Computed values

At the rev-vdW-DF2 level, CH3 adsorption on the Ru/Si-terminated CsCl-type RuSi(110) surface bearing 7.2 Cl per nm² (0.97 nm² cell) (remark: the surface itself rearranges; the layer rearranges into a higher form than its reference, and a lower one may exist) shows a minimum adsorbate–surface C–Si distance of 1.90 Å and an intra-adsorbate C–H bond length of 1.10 Å.